Computed values

wurtzite AlN (P63mc), Zn on Al's site next to interstitial H, charge +1, spin 1/2, about Cs symmetry by PBEsol on HSE06 geometries => spin population summed over all Al atoms 0.03 electrons, spin population summed over all H atoms 0.00 electrons, spin population summed over all N atoms 0.91 electrons, spin population summed over all Zn atoms 0.06 electrons
distorted form of the adsorbate-free c-TaN(100) surface, C atom (bonded to O and Co, and to Ta of the surface; one of 4 alike) of intact adsorbed dicobalt hexacarbonyl tert-butylacetylene, surface coverage 0.65 nm⁻² by PBEsol ΔSCF on r²SCAN+rVV10 geometries (remark: its lab check passed, but had no case like this; the thin slab distorts; the surface is metastable, as it has a lower form; a lower magnetic state wasn't used; partly dissociated, with a bond stretched by over 18%; the slab is probably too thin, so it may be 0.4 eV off) => E_B(C 1s) (E_F = 0, calibrated to one experimental line) 285.10 eV
Ga-site Ge near the a-Al₂O₃/a-InGa₃Zn₂O₈ interface, a-InGa₃Zn₂O₈ side, 0.6 Å from interface 1, site with 4 O nearest neighbors by hybrid DFT (HSE06) (remark: one site in one model) => net magnetic moment (spin only) in charge state 0 1 μ_B, minimum bond length at the Ge atom (Ge–O bond), charge state 0 1.844 Å, net atomic charge on the Ge atom from IAO population analysis, charge state 0 1.20 e, maximum Hirshfeld spin moment on a single atom (Ge), charge state 0 0.42 μ_B
substitutional Al at a Si site of the coincidence interface joining Si-terminated NiSi₂(111) to N-terminated TiN(111), one solute per 0.88 nm² of interface, lattice-matched at 7:12 surface cells with a 10.9° twist, mismatch strain of -2.8% and -2.8% taken up by TiN by RPBE (remark: the same calculation in r2SCAN missed its lab check; an idealized interface, with no sites tried inside the TiN; the conductor would break within itself first; the fracture surfaces are metastable) => solute-induced change in the work of separation per solute atom in the Rice-Wang model, solute on the NiSi₂ side after fracture (negative = embrittling) 0.07 eV
gaseous InH(OiPr), name: hydrido(isopropoxo)indium by G0W0@ωB97X-D3(BJ)//ωB97X-D3(BJ) (remark: not checked against measurements) => vertical ionization energy from occupied level 19 (counted from the HOMO, degenerate levels as one) 29.6 eV
monoclinic HfO2 (P21/c), Ba on Hf's site next to Ba on Hf's site, charge -1, spin 1/2, about C1 symmetry, nucleus: O with 1 O at 2.01 Å and 3 Hf at 2.07 to 2.28 Å, 2.01 Å from the atom with the most spin by hybrid DFT (HSE06) (remark: this charge is never the stable one) => p-orbital spin population in the atom's PAW sphere 0.370 electrons
gaseous ZrPh(OMe)3, name: trimethoxo(phenyl)zirconium by binary-encounter-Bethe (BEB) theory on G0W0 levels//ωB97X-D3(BJ) (remark: not checked against measurements) => maximum total electron ionization cross section σ_max 34.5 Å², electron energy at the peak of the ionisation cross section 75 eV
Ta₃N₅ (amorphous), one triplet O2 molecule, lowest-energy interstitial site of one cell, centre 2.54 Å from the nearest pristine host atom, shortest contact with the host O···Ta 2.36 Å by rev-vdW-DF2 on r²SCAN+rVV10 geometries (remark: not checked against measurements; a learned potential made the glass; bonds of the glass change; the search can miss sites where the gas takes an electron or reacts; for the intact gas, which may also react with the glass; the gas is partly an ion, which semilocal DFT favours; some of the gas's spin passes to the glass) => energy of solution from the gas phase (negative if energetically favourable) 0.40 eV
GaAs, Sb_Ga, N↑ − N↓ equivalent to 0 μB at q = +2 and 1 μB at q = +1 by HISS (remark: such values missed their lab check) => vertical luminescence energy for conduction-band electron capture, initial defect charge +2 0.52 eV, vertical defect-to-conduction-band transition energy, initial charge +1 0.92 eV, E_em^vert (h⁺ capture, initial q = +1) 0.80 eV, vertical absorption energy for exciting a valence band electron to the defect at charge +2 1.20 eV
dissociation of adsorbed MoOCl₄ into MoOCl₃* and Cl* on Si-terminated MoSi₂(112) (tetragonal phase) bearing 6.5 CH₃ per nm², surface cell area 1.24 nm² by optB88-vdW//rev-vdW-DF2 (remark: the same calculation in rev-vdW-DF2 missed its lab check on clean surfaces' barriers; the layer has a lower arrangement that the search missed; the barrier may be too high, as the path starts above the reactants' lowest state; the surface itself rearranges; the layer rearranges into a higher form than its reference, and a lower one may exist; may include a further rebuilding of the surface) => ΔE_a,app (covered − clean), with gas-phase reference states 1.72 eV
Zn₂SnO₄ (P₄₁₂₂) doped with 1.5×10^21 cm^-3 Zr on Zn sites (6.25% substitution), ordered array of neutral impurities, 6 nearest-neighbor O, pure host's r2SCAN lattice, local symmetry 2, spin-orbit coupling neglected by HSE06 on r²SCAN geometries (remark: this method missed its lab check; another form is close in energy, and other methods may prefer it) => Drude effective mass in the c direction of the dopant-free host with the same number of electrons in rigid bands 0.556 m0, optical effective mass normal to c of the undoped host at the same electron density in the rigid-band approximation 0.573 m0
cluster of 6 Re atoms on Ti(0001), most stable isomer not lying flat on the surface by DFT-PBEsol (remark: the program warned about an electronic state; the slab's magnetism may be an artefact) => r_min(Re-Re) within the cluster 2.46 Å, nearest-neighbour distance to surface Ti 2.36 Å, Σm_Hirshfeld over the cluster atoms (spin only) 0.0 μ_B, cluster–support adhesion energy, E_adh (gas-phase cluster fixed in the adsorbed geometry as reference, positive for binding) 25.33 eV
MgZnSe2 (P-4m2), P on Mg's site, an ordered alloy by DD-RSH-CAM => highest stable charge q 3 e, minimum stable charge state -1 e
amorphous oxide with a metal composition of In:Ga:Zn = 1:3:6, O atom (neighbours Ga at 1.85 Å (which has 4 O), Zn at 1.89 Å (2 O), Zn at 1.90 Å (4 O); 3.25 Å from the defect) at an O vacancy with one H 4.0 Å away (charge 0; as H on metal; the missing O was bonded to 1 Ga and 3 Zn; the metals nearest to the vacant site are Zn at 1.6 Å, Zn at 1.7 Å, Zn at 1.8 Å, Zn at 3.5 Å and Zn at 3.5 Å) by HSE06 on r²SCAN geometries (remark: a learned potential made the glass; this form is never the stable one in HSE06) => s-like net spin within the atom's PAW radius 0.006 electrons, p-orbital spin population in the atom's PAW sphere 0.040 electrons
uptake of one H₄SiO₄ molecule by [Mo(OH)₄(H₂O)₂](aq) to produce [Mo(H₃SiO₄)(OH)₃(H₂O)](aq) with loss of 2 H₂O, ligand, in any protonation state: silicate by PBE0-D3(BJ)/SMD//B3LYP-D4 with 12 explicit outer waters (remark: not checked against measurements, and ωB97M-V/SMD's mean absolute error on binding constants is 2.5 log units) => logarithmic equilibrium constant log K at 25 °C 1.9
H in place of one Si atom 1.9 Å below the Si-terminated TaSi2(10-12) surface, H sits at the side of the vacancy, whose formation is included by rev-vdW-DF2 (remark: this method missed its lab check on pure metals; metastable, as a structure with a displaced host atom lies over 1 eV lower) => energy to substitute H for Si, with H from ½ H₂(g) and Si returned to Si(s) 2.51 eV, E_segr from a like site at 4.2 Å depth to this site (negative if exothermic) 0.14 eV
α-cristobalite SiO₂(101) with a single-silanol density of 4.9 nm⁻², band of the bend of OH bonded to Si (mixed with the Si-O stretch of OH bonded to Si; motion of the slab's own bonds; 2 modes per cell) at the reacting site after the step O-HfI3* + H → O-HfI2* + HI (earlier: HfI4 binds at O-H and loses I as HI), cell area 1.6 nm² by rev-vdW-DF2 (remark: such values missed their lab check in r2SCAN+rVV10; the product may have lower forms) => intensity-weighted band centre (harmonic) 893 1/cm
the aqueous cleavage of the Si-N bond of Si(OSiH3)3-NHSiH3 (a cluster model of silicon oxynitride) by HF with H3PO4, 3 further explicit waters, etchant at 1 mol/L, its parts already together, associative path by PBE0-D3(BJ)/SMD//B3LYP-D4 (remark: this method missed its lab check; the change with temperature is unreliable; ωB97M-V's Si-N barriers are far below those from measured etch rates) => common logarithm of the transition-state theory (TST) rate per bond per second with 1 molar pre-associated etchant at 80 °C 2.3, common logarithm of the transition-state theory (TST) rate per bond per second with 1 molar pre-associated etchant at 160 °C 2.2
amorphous oxide with a metal composition of In:Ga:Zn = 3:1:1, O atom (bonded to 2 In and 2 Zn at 2.00 to 2.27 Å), defect-free, melt-quenched sample 5 by DFT (r2SCAN) (remark: such values missed their lab check; a learned potential made the glass) => C_Q(¹⁷O) 2.84 MHz, quadrupolar asymmetry parameter η_Q 0.79
Mo(211) + 4.1 Br/nm² (adsorbed on the bare surface), 0.97 nm² surface cell by r²SCAN+rVV10 (remark: r2SCAN+rVV10's magnetism here may be an artefact; this method missed its lab check on level shifts) => E_vac − E_F 4.71 eV, work-function difference, modified minus unmodified surface 0.51 eV
gas-phase ion-pair formation e⁻ + Mg(NHMe)(NEtMe) → Mg(NEtMe)⁻ + NHMe⁺ (rearranged) + e⁻ by CCSD(T)//ωB97X-D3(BJ) (remark: not checked against measurements) => thermochemical threshold at 0 K 8.05 eV
gaseous TeH(OEt), name: ethoxohydridotellurium by binary-encounter-Bethe (BEB) theory on G0W0 levels//ωB97X-D3(BJ) (remark: this method missed its lab check) => maximum total electron ionization cross section σ_max 13.3 Å²
amorphous Ga-Zn mixed oxide with a molar Ga-to-Zn ratio of 1:1, O atom (bonded to 2 Ga and 1 Zn; 3.36 Å from the defect) at interstitial H (charge -1; as a hydroxyl; nearest metals Ga at 2.4 Å, Ga at 2.6 Å, Zn at 2.7 Å, Ga at 2.8 Å and Ga at 2.8 Å) by DFT (r2SCAN) (remark: such values missed their lab check; a learned potential made the glass; metals trap two of the electrons) => C_Q(¹⁷O) 4.98 MHz, quadrupolar asymmetry parameter η_Q 0.40
reactant complex of the gas-phase abstraction TaH3Cp2 + O → TaH2Cp2 + OH, triplet state by PBE0-D3(BJ)//ωB97X-D3(BJ) (remark: not checked against measurements; strong spin-orbit coupling is left out) => 298 K enthalpy referenced to the isolated reactants -40.6 kJ mol⁻¹